DFT results

| Formula | Space group | System | Functional | Remark | Result |
|---|---|---|---|---|---|
| the reaction Ru(CH3)Cp(CO)2* → Ru(CH3)(CO)2* + (Cp)* on Ru(0001) precovered with 10.1 H per nm² | - | 1.59 nm² cell | r2SCAN+rVV10//rev-vdW-DF2 | the same calculation in rev-vdW-DF2 missed its lab check on clean surfaces' barriers; the search may have missed a lower arrangement of the layer; DFT didn't follow the whole path | activation barrier from the adsorbed reactant 0.86 eV; energy of the transition state relative to the gas-phase reactant -2.11 eV |
| Al2Ti | Cmmm | C interstitial defect complexed with an Al-site vacancy, Al vacancy at the 4j site, setting with a < b | RPBE + defect scattering theory | not checked against measurements | residual resistivity in the dilute limit (averaged over directions) 31.9 μΩ cm per at.% |